Cd2MgS2Te in P3m1 / PET-OMAD-S (machine-learned potential) (remark: without LO-TO splitting) / highest phonon wavenumber at q = 0 (without LO–TO splitting): 297 1/cm